PBEsol predicts that Ti2MoPd3Ge3 (#38) has a cell volume per atom of 15.1 Å³/atom.
rSCAN predicts that ScInAl2N4 (#115) (+1.2% equibiaxial strain in (100)) has a cell volume per atom of 12.8 Å³/atom.